compound; system; method; remark; shortest bond from adsorbate Mo to surface Mo [Å]; shortest bond from adsorbate Cl to surface Mo [Å]; shortest bond from adsorbate O to surface Mo [Å]; longest Mo-Cl bond length within the adsorbate [Å]; Mo-O bond length within the adsorbate [Å]
adsorbed MoOCl4 on Mo(110) with preadsorbed H at 5.3 atoms/nm²; periodic surface cell of 1.12 square nanometres; rev-vdW-DF2; "an adsorbed state may be short-lived; it may split as it lands"; 2.49; 2.52; 2.05; 2.61; 2.40